Calculated properties

Q: What does one-shot HSE06 on r²SCAN+rVV10 orbitals and geometries give for a free-standing (110) film of 8 cation layers cut from cubic (fluorite, Fm-3m) CeO2 (with 2 NH3 taken up on each face per 42 Å² cell) (remark: not checked against measurements)?
A: The surface energy (mean of both faces, relative to the crystal and free NH3 at 0 K) is 0.7 J/m2, the energy relative to the bulk cubic (fluorite, Fm-3m) phase and free NH3 at 0 K is 230.2 meV per cation and the energy change from the bare film (per NH3 taken up, negative if favorable) is -0.590 eV.

Q: What does PBEsol on r²SCAN+rVV10 geometries give for a free-standing (001) film of 6 cation layers cut from antipolar orthorhombic (Pbca) HfO2 (indexed on a 10.0 × 5.2 × 5.0 Å cell, at -3% biaxial strain, bare) (remark: not checked against measurements; it may have no barrier to the lower form; only metastable)?
A: The surface energy (mean of both faces, relative to the equally strained crystal) is 1.9 J/m2, the energy relative to the bulk monoclinic (P21/c) phase without strain is 610.5 meV per cation and the magnitude of the difference between its faces' vacuum levels is 0.00 eV.

Q: What does LDA on r²SCAN+rVV10 geometries give for a t-Hf0.5Zr0.5O2 (112) slab in vacuum (P42/nmc, 8 cation layers) (indices based on a 3.6 × 3.6 × 5.2 Å unit cell, layered Hf/Zr ordering, 1 adsorbed HCl per face, 37 Å² surface cell) (remark: not checked against measurements; it may have no barrier to the lower form; only metastable)?
A: The surface energy (mean of both faces, relative to the crystal and free HCl at 0 K) is 0.7 J/m2 and the energy relative to the bulk monoclinic (P21/c) phase and free HCl at 0 K is 285.4 meV per cation.

Task: estimate the RPBE on rescaled PBEsol geometries result for the (5 0 1) face of nickel (space group No. 225) (miscut from (100), without reconstruction) (remark: not checked against measurements).
Answer: surface energy 2.1 J/m2
In the lab, Ni (Fm-3m) shows a mean surface energy of 1.81 J/m² (at the melting point).

Task: estimate the one-shot HSE06 on r²SCAN+rVV10 orbitals and geometries result for a Pbcn ZrO2 (100) slab in vacuum (6 cation layers) (1 O replaced with 1 NH per face per 29 Å² surface unit cell, indices based on a 5.0 × 5.6 × 5.2 Å unit cell) (remark: not checked against measurements; the Pbcn crystal isn't quite a minimum; it may have no barrier to the lower form; only metastable).
Answer: surface energy (mean of both faces, relative to the crystal and free NH3 and H2O at 0 K) 2.4 J/m2 and energy relative to the bulk monoclinic (P21/c) phase and free NH3 and H2O at 0 K 843.0 meV per cation

Q: What does r²SCAN on r²SCAN+rVV10 geometries give for an unsupported (11-20) slab of corundum-type α-Al2O3 (space group R-3c) containing 6 cation layers (indexing cell: 4.8 × 4.8 × 13.0 Å, surface substitution: 3 O by 2 N, substitutions per face: 1 per 36 Å² cell) (remark: not checked against measurements)?
A: The surface energy (mean of both faces, relative to the crystal and free NH3 and H2O at 0 K) is 4.6 J/m2, the energy relative to the bulk α (corundum, R-3c) phase and free NH3 and H2O at 0 K is 852.5 meV per cation, the energy change from the bare film (per 3 O replaced by 2 N, taking up NH3 and giving off H2O, negative if favorable) is 5.149 eV and the magnitude of the difference between its faces' vacuum levels is 0.00 eV.

Q: What does PBEsol on r²SCAN+rVV10 geometries give for a free-standing (10-10) film of 6 cation layers cut from α (corundum, R-3c) Ga2O3 (indexed on a 5.0 × 5.0 × 13.4 Å cell, bare) (remark: not checked against measurements; it may have no barrier to the lower form; only metastable)?
A: The surface energy (mean of both faces) is 1.6 J/m2, the energy relative to the bulk β (C2/m) phase is 571.9 meV per cation and the magnitude of the difference between its faces' vacuum levels is 0.00 eV.

Q: What does LDA on r²SCAN+rVV10 geometries give for an unsupported 4-cation-layer slab model of the brookite TiO2 (111) surface (4 adsorbed H2O per face per 74 Å² surface unit cell, indices based on a 9.2 × 5.4 × 5.1 Å unit cell) (remark: the same calculation in r2SCAN+rVV10 missed its lab check)?
A: The surface energy (mean of both faces, relative to the crystal and free H2O at 0 K) is -0.2 J/m2 and the energy change from the bare film (per H2O taken up, negative if favorable) is -1.537 eV.

Q: What does RPBE on rescaled PBEsol geometries give for the (3 0 1) face of tungsten (space group No. 229) (miscut from (100), without reconstruction) (remark: not checked against measurements)?
A: The surface energy is 3.6 J/m2.
When W (Im-3m) is measured, the mean surface energy is 2.9 J/m² (crystal-vapour).